| Formula | Space group | Theory | Remark | Energy relative to the P-4m2 phase [meV per atom] |
|---|---|---|---|---|
| wolframite-type ScTaO<sub>4</sub> | P2/c | PBEsol | - | -119.3 |
| ZnCdTe2 | R3m | PBE+D3 | doubtful: it includes the strain energy of another functional's geometry | 5.56 |
| Cd2 Se1 Te1 | P3m1 | MACE-MPA-0 (machine-learned potential) | - | -1.68 |
| Hf1 Se4 Zr1 | I4<sub>1</sub>/a | PBEsol | - | -9.19 |